Computed values

PBEsol on HSE06 geometries gives a substitutional F impurity at the O site neighboring an O monovacancy in zircon (ZrSiO4) (charge -2, spin 1/2, about Cs symmetry, nucleus: Zr with 6 O at 2.11 to 2.33 Å and 1 F at 2.26 Å, 3.38 Å from the atom with the most spin) a net spin on the atom (in its Voronoi cell) of 0.052 electrons.